First-principles data

r2SCAN predicts that N on O's site with added H near the interface of amorphous Al2O3 on amorphous InGaZnO4 (0.6 Å into the amorphous InGaZnO4 from interface 2) (remark: one site in one model; one charge is only metastable; the glass itself may hold the carrier; the passivant doesn't stay bonded at the defect; includes a wider rearrangement of the stack; an unsure charge correction; the same calculation in HSE06 missed its lab check) has a thermodynamic charge-state transition energy (+3/+2) measured from the valence band top of amorphous InGaZnO₄ of -0.01 eV.

HSE06 predicts that the Zn_Si substitutional defect near the amorphous SiO₂–amorphous InGaZnO₄ interface, model 2 (d = 1.9 Å from interface 2 into a-SiO₂, local coordination 4 × O) (remark: one site in one model; a metastable level; includes a wider rearrangement of the stack; involves a charge at which the stack's own anions bond to each other; this method missed its lab check) has a thermodynamic charge-state transition energy (0/-1) measured from the valence band top of amorphous InGaZnO₄ of 1.93 eV, a CTL (0/-1) depth below the a-InGaZnO₄ CBM of 0.69 eV, a thermodynamic charge-state transition energy (0/-1) measured from the valence band top of amorphous SiO₂ of 2.76 eV and a CTL (0/-1) depth below the a-SiO₂ CBM of 4.71 eV.